Computed values

hydroxylated α-Al2O3(0001), with 15.3 bridging OH per nm², reaction O-SiH3* + H2O → O-SiH2(OH)* + H2 (co-reactant's ligand exchange; following O-H* + SiH3(NiPr2) → O-SiH3* + HNiPr2; the grafted Si is bonded to one O of the surface), 1.37 nm² cell
functional: transition-state theory on r2SCAN+rVV10
remark: this method missed its lab check on barriers
log10 of the reaction rate per free site (s⁻¹) from the gas phase at 1 Torr and 100 °C: -11.1
log10 of the reaction rate per free site (s⁻¹) from the gas phase at 1 Torr and 200 °C: -8.6
log10 of the reaction rate per free site (s⁻¹) from the gas phase at 1 Torr and 300 °C: -6.9
log10 of the reaction rate per free site (s⁻¹) from the gas phase at 1 Torr and 400 °C: -5.7
log10(kf/s⁻¹) at 100 °C starting from the adsorbed pre-reaction complex: -9.3
log10(kf/s⁻¹) at 200 °C starting from the adsorbed pre-reaction complex: -5.0

rearranged form of bare C54-TiSi2(001), after adsorbing 11.5 I per nm², lateral cell area of 1.57 nm²
functional: r2SCAN+rVV10
remark: a rebuilt layer, which a real surface needn't reach
mean Bader charge before the modification, lifted surface Si bonded to 3 I of the added atoms: -0.46 e
mean Bader charge of lifted surface Si bonded to 3 I from the added atoms, after modification: 1.19 e